Computed values

| Formula | Symmetry | Theory | Remark | Energy of mixing from BiSCl and BiSeCl in the Pnma structure [meV/atom] |
|---|---|---|---|---|
| Bi4Se3SCl4 | Pm | LDA | doubtful: it includes the strain energy of another functional's geometry | 3.171 |
| orthorhombic Bi2SeSCl2 | Pmc21 | PBE+D3(BJ) | doubtful: the cell and its end members may not have kept one structure | 6.382 |